{"compound": "B1 ytterbium arsenide", "system": "La replacing Yb (LaYb), substitution level 1/16", "method": "r²SCAN+D4", "DOS within ~0.4 eV of EF [states/eV per atom]": 4.833}
{"compound": "Hf4Bi7Sb", "space_group": "I-42m", "method": "OFR2", "remark": "doubtful", "DOS within ~0.4 eV of EF [states/eV per atom]": 0.352}
{"compound": "ordered Mg₀.₅Zn₀.₅Rh₂Ga", "space_group": "P4/mmm", "method": "HISS", "DOS within ~0.4 eV of EF [states/eV per atom]": 0.215}
{"compound": "AlC₂GeMo₄", "space_group": "P-6m2", "system": "Ga replacing Ge (GaGe), substitution level 1/4", "method": "DFT (PBEsol)", "DOS within ~0.4 eV of EF [states/eV per atom]": 0.580}
{"compound": "Mg2RuPt9", "space_group": "P4/mmm", "system": "Pd substituting for Ru, 1 in 4", "method": "hybrid DFT (HSE06)", "DOS within ~0.4 eV of EF [states/eV per atom]": 0.665}
{"compound": "Cu₈HfIn₃", "space_group": "P3m1", "system": "neutral In vacancy (VIn) (next to 12 Cu and 4 In), 36 atoms per supercell", "method": "DFT (PBEsol)", "DOS within ~0.4 eV of EF [states/eV per atom]": 0.305}
{"compound": "AuCuIn", "space_group": "I4mm", "method": "DFT-LDA", "DOS within ~0.4 eV of EF [states/eV per atom]": 0.315}
{"compound": "L12 AuCu₃", "space_group": "Pm-3m", "system": "Co replacing Cu (CoCu), substitution level 1/24", "method": "DFT (PBEsol)", "DOS within ~0.4 eV of EF [states/eV per atom]": 0.382, "electron spin polarization in an energy window around EF [%]": -21.34, "total magnetization of the cell [μB]": 1.013, "largest atomic spin magnetic moment [μB]": 1.299}